DFT results

At the r2SCAN level, H in an interstitial position (H(i)) in Nb2N (P-31m, #162) (most favorable position, H surrounded by 6 Nb and 2 N atoms) shows a minimum H-Nb distance of 2.19 Å, a minimum H-N distance of 2.53 Å and a separation of the hydrogen atom from the closest ideal H-neighboring niobium lattice site of 2.18 Å.